Calculated properties

| crystal | space group | method | remark | Pugh's ratio B/G | longitudinal sound velocity [km/s] | shear wave velocity [km/s] | Debye velocity [km/s] | Debye temp. [K] | κ$_{ph}$,min [W/(m K)] |
|---|---|---|---|---|---|---|---|---|---|
| Hf$_3$ZrZn$_8$ | P3m1, #156 | r2SCAN meta-GGA | metallic, and in good metals electrons carry most of the heat | 1.61 | 4.73 | 2.76 | 3.06 | 360 | 0.89 |
| LiFeMoO$_4$Cl | P2$_1$/m, #11 | r2SCAN+U | - | 2.33 | 5.10 | 2.67 | 2.98 | 357 | 0.94 |
| Y$_5$Bi$_3$ | Pnma, #62 | r2SCAN+rVV10 | metallic, and in good metals electrons carry most of the heat | 1.82 | 3.78 | 2.13 | 2.37 | 229 | 0.47 |
| La$_6$Co$_2$Pt | P-31m, #162 | r2SCAN+rVV10 | metallic, and in good metals electrons carry most of the heat | 3.20 | 2.19 | 1.03 | 1.16 | 108 | 0.23 |
| Pd$_4$Au$_3$Ge | I4/mmm, #139 | r2SCAN meta-GGA | metallic, and in good metals electrons carry most of the heat | 6.57 | 3.72 | 1.32 | 1.50 | 178 | 0.56 |
| AgRhS$_2$ | R3m, #160 | r2SCAN meta-GGA | - | 3.46 | 4.64 | 2.12 | 2.39 | 271 | 0.72 |
| TiCoNiZn | F-43m, #216 | r2SCAN meta-GGA | metallic, and in good metals electrons carry most of the heat | 2.00 | 6.03 | 3.30 | 3.68 | 475 | 1.3 |
| Y$_3$Mg$_3$IrPt$_2$ | P-62m, #189 | r2SCAN meta-GGA | metallic, and in good metals electrons carry most of the heat | 2.96 | 4.08 | 1.97 | 2.21 | 238 | 0.58 |
| Sc2ZrCu3Al3 | Amm2 | r2SCAN meta-GGA | metallic, and in good metals electrons carry most of the heat | 2.00 | 6.13 | 3.35 | 3.74 | 437 | 1.1 |
| Sr3CaY3Se8 | R-3m | r2SCAN+rVV10 | metallic, and in good metals electrons carry most of the heat | 1.58 | 4.62 | 2.70 | 3.00 | 294 | 0.60 |
| WFePd4 | P4/mmm | r2SCAN meta-GGA | metallic, and in good metals electrons carry most of the heat | 2.52 | 4.94 | 2.51 | 2.82 | 343 | 0.93 |
| Ti$_3$PtAl$_2$C | Fd-3m, #227 | r2SCAN meta-GGA | metallic, and in good metals electrons carry most of the heat | 1.72 | 6.82 | 3.90 | 4.34 | 536 | 1.4 |